We ran hybrid DFT (HSE06) on FePdSb4 (P21/c) (remark: doubtful: it includes the strain energy of another functional's geometry) and found that its ΔHf is 0.02 eV per atom.